Simulation summary

Crystal; System; Functional; Wiberg bond index of the Si–F bond to the leaving group; IAO charge on the central Si atom [e]; IAO partial charge of the leaving fluorine atom [e]
second transition state in the aqueous cleavage of the Si-F bond of Si(OH)3-F by OH⁻; "1 further explicit water, etchant at 1 mol/L, associative path; at this point: Si-F breaks"; ωB97M-V/SMD//B3LYP-D4; 0.20; 1.92; -0.72